Calculated properties

Compound & Symmetry & System & Functional & Remark & Result \\
\hline
1,2,4-triazole adsorbed on bare Ru(0001) & - & undissociated, 0.99 molecules/nm² & r2SCAN+rVV10 & - & surface distortion energy 0.19 eV; adsorbate contribution to the deformation energy 1.33 eV; interaction energy (E$_{int}$) of the distorted fragments, adsorbate and surface -3.13 eV; non-local van der Waals contribution to the adsorption energy -0.57 eV \\
bare Mo(110) slab & - & C atom (in C6H16NSi; bonded to 3 H and C; one of 4 alike) of reacted SiH3(NiPr2) (split into C6H16NSi (on Mo) and H (on Mo)), at a coverage of 0.89/nm² & r2SCAN ΔSCF on r2SCAN+rVV10 geometries & not checked against measurements; other products may be lower & initial-state part of the C 1s XPS chemical shift relative to carbon with 3 H and one C as bonded neighbors in SiH$_3$(NiPr$_2$) vapor (work function of the surface before adsorption added) 0.62 eV \\
PdAl & P213 & off-center C on Pd's site & RPBE & not checked against measurements & ΔE$_f$ relative to the most stable C site (Pd-rich limit set by E$_f$ = 0 for a native defect) 1.80 eV; ΔE$_f$ relative to the most stable C site (Al-rich limit set by E$_f$ = 0 for a native defect) 0.35 eV; E$_f$ − E$_f$,min for C sites at mid-range chemical potentials 1.08 eV \\
AlMe2Cl adsorbed on fluorinated hexagonal La2O3(0001), with 15.0 F per nm² & - & undissociated, 0.83 molecules/nm² & r2SCAN+rVV10 & one of several forms of this termination; the surface is metastable, as it has a lower form & d$_{min}$(Cl_ads-La_surf) 2.93 angstrom; d$_{min}$(Al_ads-F_surf) 1.84 angstrom; largest adsorption-induced change in Al-Cl bond length 0.124 angstrom; largest adsorption-induced change in Al-C bond length 0.014 angstrom \\
TlHg & Pm$\bar{3}$m, No. 221 & r2SCAN-optimized geometry & HSE06 + Boltzmann transport with a constant mean free path & the same calculation in r2SCAN missed its lab check & ordinary R$_H$ at 295 K (low-field limit, negative if electron-like) -2.60 ×10⁻¹⁰ m³/C \\
lithium–oxygen neutral-atom pair in isolation & - & different orbitals for different spins, lowest state found & scalar-relativistic r2SCAN & - & number of unpaired electrons (n$_α$ − n$_β$) at r = 0.05 Å 1; number of unpaired electrons (n$_α$ − n$_β$) at r = 0.07 Å 1; number of unpaired electrons (n$_α$ − n$_β$) at r = 0.1 Å 1; number of unpaired electrons (n$_α$ − n$_β$) at r = 0.125 Å 1; number of unpaired electrons (n$_α$ − n$_β$) at r = 0.15 Å 1; number of unpaired electrons (n$_α$ − n$_β$) at r = 0.2 Å 1 \\
gas-phase metathesis RhCl(CO)$_2$ + Al(N(CH$_3$)$_2$)3 → Rh(N(CH$_3$)$_2$)(CO)$_2$ + Al(N(CH$_3$)$_2$)2Cl & - & - & PW6B95-D3(BJ)//ωB97X-D3(BJ) & not checked against measurements & ΔH of reaction at 298 K -14.6 kJ/mol \\
a-InGaZnO$_4$ at a low density of 4.75 g/cm³ & - & O atom (bonded to 2 Ga and 1 Zn; 2.84 Å from the defect) at an O vacancy holding two H (charge +2; as one H on metal and a hydroxyl; the missing O was bonded to 2 In and 1 Ga; nearest metals Ga at 1.7 Å, In at 2.0 Å, In at 2.4 Å, Ga at 3.3 Å and Zn at 3.8 Å) & HSE06 on r2SCAN geometries & such values missed their lab check; a learned potential made the glass; the sign means little, as η is near 1 & ¹⁷O quadrupolar coupling constant C_Q -5.15 MHz \\
gas-phase reaction Al(NEtMe)3 → AlH(NEtMe)2 + MeN=CHMe & - & - & ωB97M(2)//PBE0-D3(BJ) & not checked against measurements & enthalpy change of the reaction at 298 K 142.2 kJ/mol \\
amorphous InGaZnO_x (In/Ga/Zn molar ratio 10/1/1) & - & Ga atom (bonded to 4 O; 2.74 Å from the defect) at interstitial H (charge +1; as a hydroxyl; nearest metals In at 2.5 Å, In at 2.7 Å, Ga at 2.7 Å, In at 2.8 Å and In at 2.9 Å) & HSE06 on r2SCAN geometries & such values missed their lab check; a learned potential made the glass; includes a lasting rearrangement of the glass & ⁷¹Ga quadrupole coupling C_Q (eQV_zz/h) -15.9 MHz \\
monoclinic HfO2 & P21/c & As migration by the interstitial mechanism, path: the lowest for long-range travel within one plane, charge -1 & HSE06 & not checked against measurements & migration barrier 1.73 eV; migration volume ΔV$_m$ = ∂E$_m$/∂P 16.4 Å³; ∂E$_m$/∂ε$_{biax}$ in the (001) plane, tensile strain positive -40 meV/%; strain coefficient of the migration energy under uniaxial tension along [100] -115 meV/% \\
beryllium–yttrium neutral-atom pair in isolation & - & lowest-lying electronic state obtained & scalar-relativistic r2SCAN & - & energy difference ΔE between the second-lowest and lowest electronic configurations found at a separation of 0.1 Å 0.78 eV; energy difference ΔE between the second-lowest and lowest electronic configurations found at a separation of 0.125 Å 0.57 eV; energy difference ΔE between the second-lowest and lowest electronic configurations found at a separation of 0.15 Å 0.51 eV; energy difference ΔE between the second-lowest and lowest electronic configurations found at a separation of 0.2 Å 0.50 eV; energy difference ΔE between the second-lowest and lowest electronic configurations found at a separation of 0.25 Å 0.33 eV; energy difference ΔE between the second-lowest and lowest electronic configurations found at a separation of 0.3 Å 0.24 eV \\
short-circuited Pd(111)/ZrO$_2$(001)/Pd(111) capacitor with a polar Pca2_1 film & - & 8-cation-layer monodomain film, abrupt interfaces, face-centered cubic palladium strained to match, cubic fluorite as the polarization reference & spin-polarized r2SCAN+rVV10 on geometries relaxed without spin & the same calculation in HSE06 missed its lab check; the electrode is strained by up to 5.9% & Φ$_n$ (P pointing away from the interface) 2.29 eV; electron SBH at the interface on the head side of the polarization vector 2.60 eV; Φ$_p$ (P pointing away from the interface) 2.11 eV; p-type SBH (polarization into the interface) 1.80 eV \\
Rh$_2$CsAs$_2$ & I4/mmm, No. 139 & r2SCAN-optimized geometry & HSE06 + Boltzmann transport with a constant mean free path & the same calculation in r2SCAN missed its lab check; so anisotropic that a polycrystal's value can lie far from the mean & n$_H$(295 K) from the magnitude of the mean Hall coefficient 0.685 ×10²² cm⁻³; Hall mobility per nm of mean free path at 295 K 3.17 cm² V⁻¹ s⁻¹ \\
4H-SiC & - & Cl-for-C substitution complexed with the C vacancy, 4H polytype, charge +2, spin 1/2, on the quasi-cubic site of C and the quasi-cubic site of C, about C1 symmetry, nucleus: Cl with 3 Si at 2.23 to 2.29 Å, part of the defect, 3.59 Å from the atom with the most spin & HSE06 & the isotropic part lacks core polarization; in a test radical the isotropic part was over 25% off the all-electron value & isotropic part of the ³⁵Cl hyperfine interaction -7.78 MHz; axial part b of the chlorine-35 hyperfine interaction (where A∥ = a + 2b) -0.47 MHz \\
Mg and Ta co-doped wurtzite AlN (25% and 12.5% of cation sites, respectively) & - & (0001) layer biaxially strained by -2%, one Al$_{30}$Mg$_{12}$Ta$_6$N$_{48}$ quasirandom cell, no configurational averaging & r²SCAN & not checked against measurements & ε$_⊥$(0) relative to c at fixed strain 8.67; ε$_{33}$^S (static) 10.54 \\
gas-phase dissociation Co(EtCp)H⁻ → Co(EtCp) + H⁻ & - & - & ωB97M-V//ωB97X-D3(BJ) & not checked against measurements & ΔE$_{diss}$(0 K) 3.32 eV \\
a-In-Ga-O (cation ratio In:Ga = 1:1) & - & In atom (neighbours O at 2.09, 2.09, 2.10, 2.13 and 2.15 Å; nearest metal Ga at 3.20 Å; 2.33 Å from the defect) at an O vacancy (charge +2; the missing O was bonded to 3 In and 1 Ga; nearest metals Ga at 2.0 Å, In at 2.3 Å, In at 2.5 Å, In at 2.7 Å and In at 3.3 Å) & LAK ΔSCF on r2SCAN geometries & not checked against measurements; a learned potential made the glass; without the cell's charged background, about 0.2 eV higher per unit of positive charge & In 3d core-level binding energy shift relative to the In average in the defect-free film -0.04 eV \\
adsorbate-free W(110) surface & - & ordered monolayer of the phosphonic acid C18H39O3P (R-PO(OH)2 → RPO3* + H2, R = octadecyl), packing density 3.54 molecules/nm², 1 per supercell & optB88-vdW on rev-vdW-DF2 geometries & this kind of calculation missed its lab check; such changes were mostly too negative; noisy by about 0.05 eV & work function shift relative to the uncoated surface -1.54 eV \\
amorphous InGaZnO_x (In/Ga/Zn molar ratio 3/1/2) & - & Ga atom (bonded to 5 O; to 4 O without the defect; 3.38 Å from the defect) at interstitial H (charge -1; as H on metal; nearest metals Zn at 1.7 Å, In at 1.9 Å, Ga at 2.4 Å, Zn at 3.2 Å and In at 3.3 Å) & r²SCAN & such values missed their lab check; a learned potential made the glass; usually not the lowest form at this charge & ⁷¹Ga quadrupole coupling C_Q (eQV_zz/h) 15.1 MHz; EFG asymmetry parameter η 0.23 \\
silicon oxycarbide (amorphous, 9 at% C, 0 at% H, model formula Si$_{42}$C$_{10}$O$_{64}$) & - & across 5 models of 116 atoms each & r2SCAN+rVV10 & the glass is a bond-switching model & density 2.39 g/cm³ \\
aqueous Si-C hydrolysis of low-k OSG (cluster model Si(OH)$_2$F-CH$_3$) & - & extra explicit H2O: 3, medium: pure water, mechanism: direct with no adduct & ωB97M-V/SMD//B3LYP-D4 & this method missed its lab check & contribution of the gas-phase electronic energy to Δ‡G at T = 25 °C 123.5 kJ/mol; continuum solvation contribution to the Gibbs energy of activation at 25 °C 7.6 kJ/mol; zero-point correction to the Gibbs free energy barrier at 25 °C 4.8 kJ/mol; thermal enthalpy term ΔH‡_therm of the Gibbs energy of activation at 25 °C -5.6 kJ/mol; activation entropy term −TΔS‡ at 25 °C 55.4 kJ/mol \\
third transition state (TS3) on the pathway in which OH⁻ attacks Ge(SiH$_3$)$_2$F-SiH$_3$ (a cluster representing SiGe) in water and cleaves its Ge–Si bond & - & 3 further explicit waters, etchant at 1 mol/L, associative path; at this point: H transfer & B3LYP-D4/C-PCM & - & length of the Ge–Si bond to the leaving group 4.085 angstrom; imaginary frequency (absolute value) 1100 cm⁻¹ \\
gaseous IrI(CO)3⁺ & - & cation of: tricarbonyliodoiridium & ωB97M-V//ωB97X-D3(BJ) & - & multiplicity of the most stable spin state 2 \\